| Compound | System | Theory | Remark | Maximum energy climb along the path through desorption, from any state to a later one [eV] |
|---|---|---|---|---|
| fluorinated α-Al<sub>2</sub>O<sub>3</sub> (0001) surface with an F coverage of 10.2 nm⁻² | ligand transfer F* + GaCl3 → Cl* + GaFCl2, which hands Cl to a top Al atom (originally bonded to 2 O and 2 F), simulation cell with a 1.37 nm² cross-section parallel to the surface | rev-vdW-DF2//r2SCAN+rVV10 | r2SCAN+rVV10 missed its lab check on barriers; a higher saddle may lie on the way; a more strongly bound state lies off this path; the starting site has a lower form | 1.45 |